First-principles data

compound & space group & case & method & remark & result & expt. \\
\hline
LiAg$_{2}$Cl$_{2}$Br(11$\bar{2}$0) slab & #156 & slab thickness = 5.8 Å & HSE06 & - & calculated minimum direct energy gap 3.279 eV & - \\
4H-elemental silver & #194 & neutral Ag$_{\mathrm{i}}$, 36-atom supercell, elemental reference states & SCC-DFTB (tight binding) & - & formation energy E$_{f}$ 1.55 eV & - \\
bcc iron(001) slab & - & slab thickness = 5.6 Å & optB88-vdW & - & density of states within about 0.2 eV of the Fermi energy 1.556 states/eV per atom; spin polarisation of the electronic states near the Fermi level -49.65 %; maximum site-projected spin moment 2.814 Bohr magnetons & - \\
ZnCdTe$_{2}$(11$\bar{2}$0) slab & #156 & slab thickness = 9.0 Å & PBE+D3(BJ) & doubtful: it includes the strain energy of another functional's geometry & surface formation energy 0.38 J/m^2 & - \\
NiPdGeSi & #26 & - & PBEsol & - & density of states within about 0.2 eV of the Fermi energy 0.264 states/eV per atom; Voigt–Reuss–Hill shear modulus 73.87 GPa; modulus of elasticity (Hill average) 192.7 GPa; Poisson's ratio (Voigt–Reuss–Hill average) 0.304; longitudinal sound velocity v$_{l}$ (polycrystalline) 5.727 km s⁻¹; polycrystalline transverse sound velocity 3.039 km s⁻¹ & - \\
InBP$_{2}$(11$\bar{2}$0) slab & #160 & slab thickness = 3.6 Å & optB86b-vdW & - & E$_{vac}$ − E$_{VBM}$ 5.47 eV & - \\
CrVTe$_{3}$ & #148 & - & PBE & - & magnetization M 1.01 Bohr magnetons per atom & - \\
SnSi$_{4}$C$_{5}$ & #160 & - & PBEsol & - & lattice constant a 3.175 Å; cell length c 39.17 Å & - \\
Pt$_{2}$SSe$_{2}$Te(010) slab & #8 & slab thickness = 3.8 Å & PBEsol & - & EA 4.24 eV & - \\
KMgP & P4/nmm & neutral P interstitial, 24-atom cell & LDA & doubtful & calculated width of the largest electronic gap close to E$_{F}$ 0.298 eV & - \\
cobalt monoxide & - & (001) thin film, ≈12 Å thick, Co → Mn substitution at the outermost Co sites & PBEsol & - & workfunction 3.61 eV & - \\
ZrHf$_{3}$S$_{8}$ & #164 & Ta$_{\mathrm{Hf}}$ (site 1 of 2), sublattice concentration 1/9 & SevenNet-0 (machine-learned potential) & doubtful: it includes the strain energy of another functional's geometry & substitutional energy 1.90 eV & - \\
SiGe(010) slab & #44 & 5.9 Å thick hydrogen-passivated film & PBEsol & - & film thickness t between the outermost non-hydrogen atom centers 3.916 Å; d$_{min}$ (non-H atoms only) 2.360 Å & - \\
InPd & - & (110) thin film, ≈14 Å thick, In → Mg substitution at the outermost In sites & PBEsol & - & workfunction 4.37 eV & - \\
AgLi$_{2}$F$_{4}$ & #15 & Mg$_{\mathrm{Li}}$ (site 1 of 2), Mg doping level: 25% & PBEsol & doubtful: the average over energy may be far from the value at the Fermi level itself, and can even change the other way & density of states within about 0.4 eV of the Fermi energy 0.303 states/eV per atom & - \\
PtK$_{2}$C$_{2}$ & #164 & B$_{\mathrm{C}}$, B doping level: 8.33% & r2SCAN & - & lattice constant a 5.155 Å; cell length c 5.236 Å; average distance from the dopant atom to the nearest neighboring atom 1.402 Å; ΔV/V (per-atom volumes) 1.445 % & - \\
WMo3S6Se2 & P3m1 & neutral W-on-Mo antisite (site 2 of 3), 36-atom cell, from the pure elements & PBE+D3(BJ) & - & formation energy E$_{f}$ 0.16 eV & - \\
Sn$_{3}$HfS$_{8}$ & #1 & neutral V$_{\mathrm{Sn}}$ (site 2 of 3), supercell of 24 atoms & PBE+D3(BJ) & - & average outward relaxation of the first-neighbor shell around the defect -0.352 Å; max. displacement of host atoms 2.006 Å & - \\
Zr$_{3}$Hf$_{3}$N$_{4}$O$_{6}$ & #8 & vanadium dopant on a hafnium site (site 3 of 3), V doping level: 11.1% & HSE03 & - & calculated width of the largest electronic gap close to E$_{F}$ 2.646 eV; calculated highest occupied to lowest unoccupied eigenvalue gap 2.646 eV; total spin moment per cell 1 Bohr magnetons; maximum site-projected spin moment 0.838 Bohr magnetons & - \\
Ba$_{4}$KCsAs$_{2}$Br$_{4}$ & #44 & - & RPBE+D3 & doubtful: it includes the strain energy of another functional's geometry & ΔH$_{mix}$ relative to CsBa$_{2}$AsBr$_{2}$ (P$\bar{6}$m2) and KBa$_{2}$AsBr$_{2}$ (P$\bar{6}$m2) 2.473 meV atom⁻¹ & - \\
h-magnesia & #194 & - & PBE & - & calculated width of the largest electronic gap close to E$_{F}$ 3.282 eV; calculated highest occupied to lowest unoccupied eigenvalue gap 3.282 eV & MgO (rocksalt, Fm-3m): band gap = 7.5 eV (direct) \\
AlIn$_{2}$As$_{3}$ & #156 & neutral V$_{\mathrm{As}}$ (next to 3 Al and 1 In), supercell of 24 atoms & PBEsol & doubtful: the moment doesn't fit the electron count, so bands are partly filled on this k-mesh & calculated highest occupied to lowest unoccupied eigenvalue gap 0.000 eV & - \\
BNbO$_{4}$ & #141 & - & PBE0 & - & calculated width of the largest electronic gap close to E$_{F}$ 5.064 eV; calculated highest occupied to lowest unoccupied eigenvalue gap 5.064 eV & - \\
Nb$_{3}$CN$_{2}$ & #187 & neutral N$_{\mathrm{C}}$, supercell of 24 atoms & r2SCAN & - & density of states within about 0.4 eV of the Fermi energy 0.355 states/eV per atom & - \\